According to vdW-DF2, neutral V_Ge (next to 3 Co and 6 Mn) in CoGeMn (P31m) (vs. pure elements, 27 atoms/cell) (remark: doubtful: it includes the strain energy of another functional's geometry) has an E_form of 0.32 eV.